1. B2 nickel monoaluminide [Pm-3m], Cd-on-Ni substitution (Cd(Ni)), 1 in 16: BEEF-vdW density of states within about 0.4 eV of the Fermi level 0.416 states/eV per atom
2. Ca2Pd3Si [R-3m], neutral Ca-on-Pd antisite defect (Ca(Pd)), 24-atom cell: r2SCAN+SOC density of states within about 0.4 eV of the Fermi level 0.389 states/eV per atom
3. Sr2IrRhO8 [C2]: PBEsol+DMFT largest lasting moment of a d shell in the paramagnet 0.208 μB, largest instantaneous moment of a d shell 1.381 μB, mass enhancement of the quasiparticles 1.060
4. Co3PtNi2 [P3m1], (11-20) surface plane, 3.8 Å film: r2SCAN net moment 1.34 μB/atom
5. KAlSe2 [C2/c]: HSE06 density 3.003 g/cm³, mean distance to the nearest neighbour 2.633 Å, lattice constant a 8.343 Å, lattice constant b 11.20 Å, lattice constant c 6.115 Å, β of the conventional cell 119.9 °
6. In3AlN2As2 [Cm], Ge-on-In substitution (Ge(In)) (next to 1 N), 1 in 12: r2SCAN substitution energy -0.10 eV
7. ZnVO3 [P-1], (001) surface, 19.9 Å film: r2SCAN+rVV10 ionization energy 5.15 eV
8. W2S2SeTe [P3m1], neutral S vacancy (V(S)) (site 2 of 4), 36-atom cell, from the pure elements: r2SCAN+rVV10 defect formation energy 3.97 eV
9. HfFe5 [F-43m], Cu-on-Fe substitution (Cu(Fe)) (16-fold site), 1 in 20: r2SCAN-L (remark: doubtful: it includes the strain energy of another functional's geometry) substitution energy 0.57 eV
10. Li3LuBr6 [C2], neutral Li vacancy (V(Li)) (site 3 of 3), 30-atom cell, from the pure elements: mBEEF (remark: doubtful: it includes the strain energy of another functional's geometry) defect formation energy 4.46 eV
11. zinc-blende BePo [F-43m], neutral H interstitial, 32-atom cell: r2SCAN+D3(BJ)-ATM calculated widest gap near the Fermi level 1.230 eV, calculated gap between filled and empty levels 1.230 eV
12. ε-InSe [P-6m2], sheet, 2 layers: CHGNet 0.3.0+D3(BJ) (machine-learned potential) cleavage energy 0.38 J/m2
13. CuIrCl6 [C2/m], neutral Ir vacancy (V(Ir)), 32-atom cell: BEEF-vdW density of states within about 0.4 eV of the Fermi level 0.791 states/eV per atom, spin polarisation near the Fermi level -33.49 %, net spin moment of the cell 6.44 μB, largest spin moment on one atom 0.627 μB
14. MgHf5Ir6 [Immm]: PBEsol energy of formation -0.83 eV/atom
15. CdGaSbSe [R3m], Ag-on-Cd substitution (Ag(Cd)), 25% Ag: HSE06 calculated widest gap near the Fermi level 0.785 eV, calculated gap between filled and empty levels 0.000 eV
16. Sr4Ca3Au2 [C2/m], neutral interstitial N (N(i)), 27-atom cell, from the pure elements: r2SCAN+SOC (remark: doubtful: it includes the strain energy of another functional's geometry) defect formation energy -1.78 eV